Computed values

## Re1 S4 W1, sheet
DFT (r2SCAN) results
WF: 4.45 eV

## ordered TiS0.5Se1.5, sheet
DFT-PBEsol results
WF: 5.38 eV